Computed values

orthorhombic PdIrGeSi (Pmn2$_1$, orthorhombic) by PET-OMat-S (machine-learned potential) => K$_0$ 168 GPa
monoclinic Cu$_3$MnRhO$_5$ (P2/m, monoclinic) by PBE+U => length of lattice vector a 4.228 angstrom, unit cell dimension b 5.301 angstrom, length of lattice vector c 10.65 angstrom, angle between the a and c axes of the conventional cell 100.2 °
WMoN2 (P-3m1), -1% uniaxial strain along [0001] by PBEsol => atomic volume 9.8 Å³/atom
tetragonal MgCdS$_2$ (P4/mmm, tetragonal) by HSE06 => calculated direct gap E$_g$,dir 2.484 eV
ScGe2SbTe5 (P3m1), -3% biaxial strain in the (0001) plane by GW (G0W0@PBE) => calculated E$_g$ 0.52 eV
cubic SrCo$_3$O$_4$ (Pm$\bar{3}$m, cubic) by LDA+U => net magnetic moment μ 1.12 Bohr magnetons per atom
tetragonal IrCoSi$_4$ (P4/mmm, tetragonal) by PBE => wavenumber of the lowest-lying optical phonon at the Brillouin zone centre (negative if imaginary) 129.6 cm^-1
monoclinic Ta$_5$TiC$_6$ (C2/m, monoclinic), -1.2% biaxial strain parallel to (001) by PBEsol => D(E) averaged from about 0.4 eV below to about 0.4 eV above E$_F$ 0.306 states/eV per atom, energy relative to the unstrained structure 6.736 meV/atom, avg. in-plane stress (+ = tension) -8.372 GPa